[r2SCAN ΔSCF on HSE06 geometries] (001)Si/SiO2 structure (model no. 3), Si atom (bonded to 1 F at 1.61 Å and 3 Si at 2.36 to 2.42 Å; bonded to the added F; 0.8 Å into the Si from the interface) at a Si dangling bond (backed by three Si) with added F (charge 0; 0.1 Å into the Si from the interface) in a stack (remark: atoms' shifts narrowly missed their lab check; one small model of the interface; the frozen core made Si's shifts 12% too large in test molecules): core-level Si 2p binding-energy shift (relative to the same atom without the defect) = 1.06 eV